First-principles data

1. (-111) surface of β-ZrF4, reaction Zr* + 4 F* + 3 SiH4(g) → Zr vacancy + ZrH3F(g) + 3 SiH3F(g) at a top Zr atom (originally bonded to 6 F), cell area 1.80 nm²: rev-vdW-DF2//r2SCAN+rVV10 (remark: r2SCAN+rVV10 missed its lab check on which materials etch) overall reaction energy per atom removed 5.72 eV
2. chlorinated monoclinic HfO2(-111), with 9.2 Cl per nm², reaction Hf* + 4 Cl* + 4 iPrOH(g) → Hf vacancy + Hf(OiPr)4(g) + 4 HCl(g) at a top Hf atom (originally bonded to 4 O and 3 Cl), 1.31 nm² cell: r2SCAN+rVV10 (remark: this method missed its lab check on which materials etch; includes the strain of a crowded layer; may include a rearrangement of the surface) overall reaction energy per atom removed 2.52 eV
3. LaF3(0001), reaction La* + 3 F* + 3 CH3SH(g) → La vacancy + La(SCH3)3(g) + 3 HF(g) at a top La atom (originally bonded to 9 F), 1.33 nm² cell: rev-vdW-DF2//r2SCAN+rVV10 (remark: r2SCAN+rVV10 missed its lab check on which materials etch) overall reaction energy per atom removed 8.14 eV
4. amorphous ZrF4, reaction Zr* + 4 F* + 2 HI(g) → Zr vacancy + ZrF2I2(g) + 2 HF(g) at a top Zr atom (originally bonded to 6 F), 1.39 nm² cell: ωB97M-V//r2SCAN+rVV10 (remark: r2SCAN+rVV10 missed its lab check on which materials etch; one site of one small amorphous model) overall reaction energy per atom removed 3.69 eV
5. fluorinated monoclinic HfO2(-111), with 18.3 F per nm², reaction Hf* + 4 F* + Si(CH3)3(OCH3)(g) → Hf vacancy + HfF3(OCH3)(g) + SiF(CH3)3(g) at a top Hf atom (originally bonded to 6 F; already out on the surface, 6.3 Å from its lattice site), in a rebuilt form of the surface, 1.31 nm² cell: RPBE//r2SCAN+rVV10 (remark: r2SCAN+rVV10 missed its lab check on which materials etch; the surface has many rebuilt forms, and lower ones may exist; the surface is metastable, as it has a lower form) overall reaction energy per atom removed 0.70 eV
6. (111) facet of CaF2, reaction Ca* + 2 F* + 2 Ga(NMe2)3(g) → Ca vacancy + Ca(NMe2)2(g) + 2 GaF(NMe2)2(g) at a top Ca atom (originally bonded to 7 F), cell area 1.52 nm²: ωB97M-V//r2SCAN+rVV10 (remark: r2SCAN+rVV10 missed its lab check on which materials etch) overall reaction energy per atom removed 8.64 eV
7. bulk solid phase of MgF2 (space group P42/mnm), etch reaction MgF2(s) + 2 PEt3(g) → MgF2(PEt3)2(g): HSE06-D3(BJ)//r2SCAN+rVV10 (remark: only r2SCAN+rVV10 has a lab check's verdict) overall reaction energy per atom removed 1.98 eV
8. (10-10) facet of LaCl3, reaction La* + 3 Cl* + 2 THF(g) → La vacancy + LaCl3(THF)2(g) at a top La atom (originally bonded to 8 Cl), cell area 1.96 nm²: rev-vdW-DF2//r2SCAN+rVV10 (remark: not checked against measurements) overall reaction energy per atom removed 2.24 eV
9. bulk solid phase of LiF (space group Fm-3m), etch reaction LiF(s) + H2O(g) → Li(OH)(g) + HF(g): RPBE//r2SCAN+rVV10 (remark: only r2SCAN+rVV10 has a lab check's verdict) overall reaction energy per atom removed 3.10 eV
10. hexacoordinate site on the (100) face of ScF3, reaction Sc* + 3 F* + 3 HCOOH(g) → Sc vacancy + Sc(HCOO)3(g) + 3 HF(g) at a top Sc atom (originally bonded to 6 F), cell area 1.62 nm²: rev-vdW-DF2//r2SCAN+rVV10 (remark: r2SCAN+rVV10 missed its lab check on which materials etch; includes a rearrangement of the surface; the vacancy's form may be peculiar to r2SCAN+rVV10) overall reaction energy per atom removed 4.20 eV
11. 6-fold site of α-AlF3(01-12), reaction Al* + 3 F* + NH3(g) → Al vacancy + AlF3(NH3)(g) at a top Al atom (originally bonded to 6 F), cell area 1.92 nm²: HSE06-D3(BJ)//r2SCAN+rVV10 (remark: not checked against measurements) overall reaction energy per atom removed 3.48 eV
12. fluorinated rutile SnO2(110), with 9.3 F per nm², reaction Sn* + 4 F* + CO(g) → Sn vacancy + SnF4(CO)(g) at a top Sn atom (originally bonded to 5 O and 1 F), 1.29 nm² cell: ωB97M-V//r2SCAN+rVV10 (remark: not checked against measurements; sensitive to the slab's thickness) overall reaction energy per atom removed 5.72 eV
13. pristine Cu2O(111) surface, reaction Cu* + HCl(g) + pyridine(g) → Cu vacancy holding 1 H + CuCl(py)(g) (py = pyridine) at a top Cu atom (originally bonded to 1 O), cell area 1.24 nm²: rev-vdW-DF2//r2SCAN+rVV10 (remark: not checked against measurements; its electronic state is in doubt) overall reaction energy per atom removed -0.73 eV
14. bulk solid phase of GaF3 (space group R-3c), etch reaction GaF3(s) + 3 CH3SH(g) → Ga(SCH3)3(g) + 3 HF(g): RPBE//r2SCAN+rVV10 (remark: only r2SCAN+rVV10 has a lab check's verdict) overall reaction energy per atom removed 0.84 eV
15. bulk NiF2 (space group P42/mnm), etch reaction NiF2(s) + 2 H2(g) → NiH2(g) + 2 HF(g): RPBE//r2SCAN+rVV10 (remark: only r2SCAN+rVV10 has a lab check's verdict; another spin state is close in energy) overall reaction energy per atom removed 3.28 eV
16. bulk CuCl2 (space group C2/m), etch reaction CuCl2(s) + PEt3(g) → CuCl2(PEt3)(g): HSE06-D3(BJ)//r2SCAN+rVV10 (remark: only r2SCAN+rVV10 has a lab check's verdict) overall reaction energy per atom removed 0.06 eV
17. bulk solid phase of Y2O3 (space group Ia-3), etch reaction 1/2 Y2O3(s) + 3 CF3COOH(g) → Y(CF3COO)3(g) + 1.5 H2O(g): r2SCAN+rVV10 overall reaction energy per atom removed 0.43 eV
18. pristine NiO(100) surface, reaction Ni* + 2 HCl(g) + 2 PMe3(g) → Ni vacancy holding 2 H + NiCl2(PMe3)2(g) at a top Ni atom (originally bonded to 5 O), cell area 1.38 nm²: r2SCAN+rVV10 (remark: not checked against measurements; another spin state is close in energy) overall reaction energy per atom removed -2.69 eV
19. (001) facet of SnF4, reaction Sn* + 4 F* + 3 Zn(C2H5)2(g) → Sn vacancy + SnF(C2H5)3(g) + 3 ZnF(C2H5)(g) at a top Sn atom (originally bonded to 6 F), cell area 1.65 nm²: rev-vdW-DF2//r2SCAN+rVV10 (remark: r2SCAN+rVV10 missed its lab check on which materials etch) overall reaction energy per atom removed 1.44 eV
20. (110) facet of CuI, reaction Cu* + I* + 2 pyridine(g) → Cu vacancy + CuI(py)2(g) (py = pyridine) at a top Cu atom (originally bonded to 3 I), cell area 1.52 nm²: RPBE//r2SCAN+rVV10 (remark: not checked against measurements; includes a rearrangement of the surface; the vacancy's form may be peculiar to r2SCAN+rVV10) overall reaction energy per atom removed 0.08 eV
21. (100) facet of AgCl, reaction Ag* + Cl* + HBr(g) → Ag vacancy + AgBr(g) + HCl(g) at a top Ag atom (originally bonded to 4 Cl), cell area 1.81 nm²: RPBE//r2SCAN+rVV10 (remark: r2SCAN+rVV10 missed its lab check on which materials etch; the whole slab distorted, so it may not be the real surface) overall reaction energy per atom removed 0.67 eV
22. (111) facet of BaF2, reaction Ba* + 2 F* + Si(CH3)3(OCH3)(g) → Ba vacancy + BaF(OCH3)(g) + SiF(CH3)3(g) at a top Ba atom (originally bonded to 7 F), cell area 1.48 nm²: HSE06-D3(BJ)//r2SCAN+rVV10 (remark: r2SCAN+rVV10 missed its lab check on which materials etch) overall reaction energy per atom removed 6.08 eV
23. Ga2O3(010) (β phase, bare surface), reaction Ga* + 3 HCl(g) + 2 PEt3(g) → Ga vacancy holding 3 H + GaCl3(PEt3)2(g) at a top Ga atom (originally bonded to 3 O), cell area 1.37 nm²: ωB97M-V//r2SCAN+rVV10 (remark: not checked against measurements; the surface is metastable, as it has a lower form) overall reaction energy per atom removed -6.18 eV
24. (111) facet of CdF2, reaction Cd* + 2 F* + H2(g) → Cd vacancy + CdHF(g) + HF(g) at a top Cd atom (originally bonded to 7 F), cell area 1.50 nm²: r2SCAN+rVV10 (remark: this method missed its lab check on which materials etch) overall reaction energy per atom removed 4.74 eV